[DFT (LDA)] (100)-oriented ordered Al0.4Ga0.6P surface in I-4m2, film thickness 7.8 Å: ionization energy = 5.6 eV
[DFT-HSE06] InSb2Se4Br, 2D form: ionization energy = 6.0 eV